Simulation summary

When ErPO4 (I41/amd) (wavelength: 150, thickness: 2000, diameter: 50, bias: 5, gap: HSE06, bands: semilocal, shift: -2) is calculated with HSE06, with a shift set by hand (remark: with an input set by hand; 4f levels left out), the theoretical bandgap of the photodiode absorber is 6.09 eV. We ran HSE06, with r²SCAN's spin-orbit correction on orthorhombic GeS2 (Fdd2) and found that its theoretical bandgap of the photodiode absorber is 3.52 eV.